DFT results

VNbFe4 (F-43m), on the lattice of VReFe4 by PBEsol+DMFT -> maximum PM-phase persistent d-shell moment 0.723 Bohr magnetons, largest equal-time local magnetic moment of any d shell 2.027 Bohr magnetons, quasiparticle mass renormalization 1.903
HCl (Pnma), at p = 3 GPa by r²SCAN+D3(BJ) -> direction-averaged hole mass mh (harmonic mean) 1.137 m_0